DFT results

With r2SCAN, we obtain for an O atom (bonded to 3 In and 1 Zn; 3.57 Å from the defect) at interstitial H (charge +1; as a hydroxyl; nearest metals In at 2.6 Å, In at 2.6 Å, In at 2.7 Å, Ga at 2.8 Å and Ga at 2.8 Å) in amorphous InGaZnO4 with a low mass density of 5.53 g cm⁻³ (remark: not checked against measurements; a learned potential made the glass; includes a lasting rearrangement of the glass; without the cell's charged background, about 0.2 eV higher per unit of positive charge; with the core hole its sign may differ) an O 1s XPS binding energy shift (initial-state approximation) referenced to the mean of all O sites in the defect-free film of 0.06 eV and a change in the atom's initial-state O 1s binding energy on introducing the defect of -0.11 eV. With r2SCAN, we obtain for an O atom (bonded to 1 In and 2 Ga; to 2 In and 2 Ga without the defect; 3.35 Å from the defect) at an O vacancy holding two H (charge +2; as one H on metal and a hydroxyl; the missing O was bonded to 2 In and 1 Ga; nearest metals Ga at 1.9 Å, In at 2.3 Å, In at 2.3 Å, Ga at 3.6 Å and In at 3.7 Å) in amorphous In-Ga oxide (In:Ga = 1:1) (remark: not checked against measurements; a learned potential made the glass; without the cell's charged background, about 0.2 eV higher per unit of positive charge; with the core hole its sign may differ) an O 1s XPS binding energy shift (initial-state approximation) referenced to the mean of all O sites in the defect-free film of -0.39 eV and a change in the atom's initial-state O 1s binding energy on introducing the defect of -0.25 eV. With r2SCAN, we obtain for an O atom (bonded to 1 Ga and 3 Zn; 2.85 Å from the defect) at an O vacancy (charge 0; the missing O was bonded to 1 In, 2 Ga and 1 Zn; nearest metals Ga at 1.7 Å, Ga at 1.7 Å, Zn at 1.8 Å, In at 2.7 Å and Ga at 3.2 Å) in non-crystalline In–Ga–Zn oxide with [In]:[Ga]:[Zn] = 1:3:6 (remark: not checked against measurements; a learned potential made the glass; with the core hole its sign may differ) an O 1s XPS binding energy shift (initial-state approximation) referenced to the mean of all O sites in the defect-free film of 0.57 eV and a change in the atom's initial-state O 1s binding energy on introducing the defect of 0.04 eV. Calculations on an O atom (bonded to 4 Zn; 3.57 Å from the defect) at an O vacancy (charge +2; the missing O was bonded to 4 Zn; nearest metals Zn at 2.4 Å, Zn at 2.5 Å, Zn at 2.6 Å, Zn at 2.6 Å and Zn at 3.3 Å) in amorphous In-Zn oxide (In:Zn = 1:3) with r2SCAN (remark: not checked against measurements; a learned potential made the glass; includes a lasting rearrangement of the glass; without the cell's charged background, about 0.2 eV higher per unit of positive charge; with the core hole its sign may differ) yield an O 1s XPS binding energy shift (initial-state approximation) referenced to the mean of all O sites in the defect-free film of 0.07 eV and a change in the atom's initial-state O 1s binding energy on introducing the defect of 0.00 eV. Calculations on an O atom (bonded to 4 In; 2.58 Å from the defect) at an O vacancy (charge 0; the missing O was bonded to 3 In and 1 Zn; nearest metals Zn at 1.9 Å, In at 2.1 Å, In at 2.2 Å, In at 2.7 Å and Zn at 3.3 Å) in amorphous oxide of In and Zn in the atomic ratio 1:1 with r2SCAN (remark: not checked against measurements; a learned potential made the glass; the structure isn't a minimum in HSE06; it may ionize in a larger cell; with the core hole its sign may differ) yield an O 1s XPS binding energy shift (initial-state approximation) referenced to the mean of all O sites in the defect-free film of 0.57 eV and a change in the atom's initial-state O 1s binding energy on introducing the defect of 0.23 eV. Calculations on an O atom (bonded to 1 In, 1 Ga and 1 Zn; 1.96 Å from the defect) at interstitial H (charge +1; as a hydroxyl; nearest metals In at 2.4 Å, In at 2.6 Å, In at 2.7 Å, Zn at 2.7 Å and In at 3.1 Å) in amorphous In-Ga-Zn oxide (In:Ga:Zn = 4:1:1) with r2SCAN (remark: not checked against measurements; a learned potential made the glass; without the cell's charged background, about 0.2 eV higher per unit of positive charge; with the core hole its sign may differ) yield an O 1s XPS binding energy shift (initial-state approximation) referenced to the mean of all O sites in the defect-free film of 0.28 eV and a change in the atom's initial-state O 1s binding energy on introducing the defect of 0.25 eV. Calculations on an O atom (bonded to 3 In; 3.08 Å from the defect) at an O vacancy holding one H (charge -1; as H on metal; the missing O was bonded to 1 In and 2 Ga; nearest metals Ga at 1.7 Å, Ga at 1.9 Å, In at 2.0 Å, In at 3.2 Å and Ga at 3.2 Å) in amorphous oxide of In and Ga in the atomic ratio 3:1 with r2SCAN (remark: not checked against measurements; a learned potential made the glass; it may ionize in a larger cell; metals trap two of the electrons, and in HSE06 such forms are almost never as stable as charge +1; without the cell's charged background, about 0.2 eV higher per unit of positive charge; with the core hole its sign may differ) yield an O 1s XPS binding energy shift (initial-state approximation) referenced to the mean of all O sites in the defect-free film of -0.79 eV and a change in the atom's initial-state O 1s binding energy on introducing the defect of -0.10 eV. With r2SCAN, we obtain for an O atom (bonded to 1 Ga and 2 Zn; 3.27 Å from the defect) at an O vacancy holding one H (charge +1; as H on metal; the missing O was bonded to 3 Ga; nearest metals Ga at 1.8 Å, Ga at 2.0 Å, Ga at 2.3 Å, Ga at 3.3 Å and Zn at 3.4 Å) in amorphous oxide of Ga and Zn in the atomic ratio 2:1 (remark: not checked against measurements; a learned potential made the glass; without the cell's charged background, about 0.2 eV higher per unit of positive charge; with the core hole its sign may differ) an O 1s XPS binding energy shift (initial-state approximation) referenced to the mean of all O sites in the defect-free film of -0.52 eV and a change in the atom's initial-state O 1s binding energy on introducing the defect of 0.08 eV. Calculations on an O atom (bonded to 2 In and 1 Zn; 3.31 Å from the defect) at interstitial H (charge +1; as a hydroxyl; nearest metals In at 2.6 Å, In at 2.7 Å, In at 2.7 Å, Zn at 2.8 Å and Ga at 3.2 Å) in non-crystalline In–Ga–Zn oxide with [In]:[Ga]:[Zn] = 2:1:1 with r2SCAN (remark: not checked against measurements; a learned potential made the glass; without the cell's charged background, about 0.2 eV higher per unit of positive charge; with the core hole its sign may differ) yield an O 1s XPS binding energy shift (initial-state approximation) referenced to the mean of all O sites in the defect-free film of -0.09 eV and a change in the atom's initial-state O 1s binding energy on introducing the defect of 0.10 eV. With r2SCAN, we obtain for an O atom (bonded to 1 In, 1 Ga and 2 Zn; to 1 Ga and 2 Zn without the defect; 2.44 Å from the defect) at interstitial H (charge -1; as H on metal; nearest metals Ga at 1.6 Å, Ga at 2.4 Å, Zn at 2.4 Å, Zn at 2.9 Å and In at 3.2 Å) in amorphous In-Ga-Zn oxide (In:Ga:Zn = 5:1:6) (remark: not checked against measurements; a learned potential made the glass; usually not the lowest form at this charge; without the cell's charged background, about 0.2 eV higher per unit of positive charge; with the core hole its sign may differ) an O 1s XPS binding energy shift (initial-state approximation) referenced to the mean of all O sites in the defect-free film of 0.02 eV and a change in the atom's initial-state O 1s binding energy on introducing the defect of 0.17 eV. Calculations on an O atom (bonded to 1 Ga and 2 Zn; 3.66 Å from the defect) at interstitial H (charge -1; as a hydroxyl; nearest metals Zn at 2.3 Å, Zn at 2.4 Å, Ga at 2.6 Å, Ga at 2.6 Å and Ga at 2.9 Å) in amorphous oxide of Ga and Zn in the atomic ratio 1:2 with r2SCAN (remark: not checked against measurements; a learned potential made the glass; metals trap two of the electrons, and in HSE06 such forms are almost never as stable as charge +1; without the cell's charged background, about 0.2 eV higher per unit of positive charge; with the core hole its sign may differ) yield an O 1s XPS binding energy shift (initial-state approximation) referenced to the mean of all O sites in the defect-free film of -0.40 eV and a change in the atom's initial-state O 1s binding energy on introducing the defect of -0.01 eV. Calculations on an O atom (bonded to 1 In, 1 Ga and 1 Zn; 3.11 Å from the defect) at interstitial H (charge -1; as H on metal; nearest metals Zn at 1.6 Å, Zn at 1.7 Å, Ga at 2.8 Å, Zn at 3.3 Å and Ga at 3.3 Å) in amorphous In-Ga-Zn oxide (In:Ga:Zn = 2:1:2) with r2SCAN (remark: not checked against measurements; a learned potential made the glass; usually not the lowest form at this charge; without the cell's charged background, about 0.2 eV higher per unit of positive charge; with the core hole its sign may differ) yield an O 1s XPS binding energy shift (initial-state approximation) referenced to the mean of all O sites in the defect-free film of 0.27 eV and a change in the atom's initial-state O 1s binding energy on introducing the defect of -0.11 eV.